| Compound | Symmetry | measured | Theory | Atomisation energy per atom calculated with AFQMC [eV per atom] | Fraction of the cohesive energy due to electron correlation [%] |
|---|---|---|---|---|---|
| Y2ScZrO5N | P-6m2, hexagonal | - | AFQMC on cohesion (with the RPA's size correction) | 7.17 | 30 |
| sodium bromate (NaBrO3) | R3c, rhombohedral | - | AFQMC on cohesion (with the RPA's size correction) | 2.76 | 77 |
| Zn2GaSbN4 | I-4 | - | AFQMC on cohesion (with the RPA's size correction) | 3.65 | 58 |
| bridgmanite (magnesium metasilicate) | Pnma, orthorhombic | - | AFQMC on cohesion (with the RPA's size correction) | 5.84 | 33 |
| RbLiCu2Cl4 | I222 | - | AFQMC on cohesion (with the RPA's size correction) | 3.32 | 33 |
| molybdenum dinitride (MoN2) | P-6m2, hexagonal | - | AFQMC on cohesion (with the RPA's size correction) | 5.75 | 79 |
| kesterite copper zinc silicon sulfide | I-4, tetragonal | - | AFQMC on cohesion (with the RPA's size correction) | 3.92 | 44 |
| table salt (NaCl) | - | cohesive energy 153 kcal/mol | AFQMC on cohesion (with the RPA's size correction) | 3.38 | 25 |
| NaLiS | P4/nmm | - | AFQMC on cohesion (with the RPA's size correction) | 3.30 | 31 |
| MgZr(BO3)2 | P312 | - | AFQMC on cohesion (with the RPA's size correction) | 6.67 | 28 |
| MgScNH2 | P3m1, trigonal | - | AFQMC on cohesion (with the RPA's size correction) | 3.90 | 36 |
| MgZnO2 | P3m1 | - | AFQMC on cohesion (with the RPA's size correction) | 4.45 | 34 |
| ScBeAlC2 | P3m1 | - | AFQMC on cohesion (with the RPA's size correction) | 5.75 | 32 |
| ScNbN2 | P63/mmc, hexagonal | - | AFQMC on cohesion (with the RPA's size correction) | 7.09 | 50 |
| MoAuGeP3 | R3m, rhombohedral | - | AFQMC on cohesion (with the RPA's size correction) | 4.29 | 72 |
| NaAlTe2 | I-42d | - | AFQMC on cohesion (with the RPA's size correction) | 3.19 | 37 |